We ran HSE06 on CdMg2SeS2 (No. 156) and found that its calculated bandgap is 1.94 eV.